DFT results

Compound & Symmetry & Case & Theory & Remark & Result \\
\hline
Au1 Cu3 In1 & Imma & - & GGA-PBEsol & - & density of electronic states g(E) within roughly 0.2 eV on either side of the Fermi level 0.288 states/eV per atom \\
Al5 Ti4 & I4/mmm & (1 1 0) slab, t_film = 6.1 Å & HSE06 & - & density of electronic states g(E) within roughly 0.2 eV on either side of the Fermi level 0.802 states/eV per atom \\
Zr3RuRh2 & P-3m1 & - & LDA & - & density of electronic states g(E) within roughly 0.2 eV on either side of the Fermi level 0.891 states/eV per atom \\
Pd2 Si1 Y1 & P63/mmc & (11-20) slab, t_film = 10.6 Å & HSE06 & - & density of electronic states g(E) within roughly 0.2 eV on either side of the Fermi level 0.447 states/eV per atom \\
MnNi2Al3 & P4/mmm & (110) surface, 4.0 Å film & HSE06 & - & density of electronic states g(E) within roughly 0.2 eV on either side of the Fermi level 0.404 states/eV per atom; near-EF spin polarization -17.02 %; highest spin moment of any atom 3.975 μ_B \\
Ag3 Pt1 Zn4 & - & film with its surfaces parallel to the (110) planes, around 8 angstroms thick, outermost silver swapped out for gold & GAM & doubtful & density of electronic states g(E) within roughly 0.2 eV on either side of the Fermi level 0.326 states/eV per atom \\
Ge1 Ni1 Ta1 & Pnma & (1 0 0) slab, t_film = 9.3 Å & HSE06 & - & density of electronic states g(E) within roughly 0.2 eV on either side of the Fermi level 0.625 states/eV per atom \\
C4 Hf2 Nb1 Ti1 & R3m & - & HSE06 & - & density of electronic states g(E) within roughly 0.2 eV on either side of the Fermi level 0.187 states/eV per atom \\